Computed values

PBEsol predicts that tetragonal SrAgTeCl (#129) has a lowest zone-center optical phonon frequency (negative if imaginary) of 21.57 cm-1, a ⟨ε_∞⟩ of 7.173 and a n_avg (long-wavelength limit, mean over directions) of 2.678.
PET-OMat-S (machine-learned potential) predicts that B5P2NSb2 (R3m) has a lowest zone-center optical phonon frequency (negative if imaginary) of -223.2 cm-1.